formula; system; functional; remark; Ge 3d5/2 BE (vs. E_vac of the adsorbate-free surface, one-point calibration to experiment) [eV]; Ge 3d5/2 binding energy shift relative to the substrate peak [eV]; Ge 3d5/2 core-level shift excluding final-state screening, relative to the same line of the substrate [eV]; final-state term of ΔE_B(Ge 3d5/2) relative to the substrate peak [eV]
bare Ge(100), with buckled dimers (p(2×2)); "surface Ge atom (bonded to 3 Ge, and to In of the adsorbate; 0.2 Å below the adsorbate-free surface's top heavy atom; one of 2 alike) beside the adsorbed product of the step InMe3 → InMe2* + Me*, coverage 0.78 per nm²"; r2SCAN ΔSCF on r2SCAN+rVV10 geometries; "its lab check passed, but had no case like this; a 3p hole stands in for the 3d one; the product may have lower forms"; 33.28; -0.52; -0.53; 0.01